{"formula": "Si(100)-2×1 with the dangling bond of every dimer atom saturated by one H", "case": "etch step (*Si)2(*SiH)CH + HCl(g) → (*Si)2CH2 + *SiHCl (HCl breaking the C-Si dimer bond; C in place of the reacting Si atom), lateral cell size: 1.18 nm²", "xc": "transition-state theory on HSE06-D3(BJ)//r2SCAN+rVV10 with a ωB97M-V cluster correction", "remark": "r2SCAN+rVV10 missed its lab check on barriers", "common logarithm of the rate in s⁻¹ per empty site for crossing the barrier from the gas at 1 Torr and 25 °C": -24.4, "common logarithm of the rate in s⁻¹ per empty site for crossing the barrier from the gas at 1 Torr and 250 °C": -12.6, "common logarithm of the rate in s⁻¹ per empty site for crossing the barrier from the gas at 1 Torr and 600 °C": -6.1, "log10(k/s⁻¹) for barrier crossing from the adsorbed state at 25 °C": -19.3, "log10(k/s⁻¹) for barrier crossing from the adsorbed state at 250 °C": -5.8, "log10(k/s⁻¹) for barrier crossing from the adsorbed state at 600 °C": 1.4}
{"formula": "hydroxylated (101) surface of α-cristobalite SiO2, 4.9 OH nm⁻², all single silanols", "case": "reaction O-HfBr3* + NH3 → O-HfBr2(NH2)* + HBr (co-reactant's ligand exchange; following O-H* + HfBr4 → O-HfBr3* + HBr; the grafted Hf is bonded to one O and one OH of the surface), 1.63 nm² simulation cell", "xc": "transition-state theory on RPBE//r2SCAN+rVV10", "remark": "r2SCAN+rVV10 missed its lab check on barriers; the products lie above the transition state", "lg(r/s⁻¹) per free surface site, gas → TS, 1 Torr, 300 °C": -6.9, "lg(r/s⁻¹) per free surface site, gas → TS, 1 Torr, 400 °C": -5.7, "log10(k/s⁻¹) from the adsorbed state at 100 °C": -8.9, "log10(k/s⁻¹) from the adsorbed state at 200 °C": -4.4, "log10(k/s⁻¹) from the adsorbed state at 300 °C": -1.5, "log10(k/s⁻¹) from the adsorbed state at 400 °C": 0.6}